DFT results

Au2 Ge1 La1 Si1 [No. 107] | r2SCAN | ⟨V<sub>Bader</sub>⟩(La): 21.8 Å3 | ⟨V<sub>Bader</sub>⟩(Au): 22.4 Å3 | ⟨V<sub>Bader</sub>⟩(Ge): 19.4 Å3 | ⟨V<sub>Bader</sub>⟩(Si): 15.2 Å3
Tb5Au2Bi [I4/mcm] | r2SCAN | ⟨V<sub>Bader</sub>⟩(Tb): 21.1 Å3 | ⟨V<sub>Bader</sub>⟩(Au): 33.8 Å3 | ⟨V<sub>Bader</sub>⟩(Bi): 42.8 Å3
Pd4 Y3 Zn4 [No. 71] | r2SCAN | ⟨V<sub>Bader</sub>⟩(Y): 15.7 Å3 | ⟨V<sub>Bader</sub>⟩(Pd): 24.0 Å3 | ⟨V<sub>Bader</sub>⟩(Zn): 15.8 Å3
Pd3 Sb1 Sn1 [No. 8] | r2SCAN | ⟨V<sub>Bader</sub>⟩(Pd): 18.1 Å3 | ⟨V<sub>Bader</sub>⟩(Sn): 18.3 Å3 | ⟨V<sub>Bader</sub>⟩(Sb): 22.9 Å3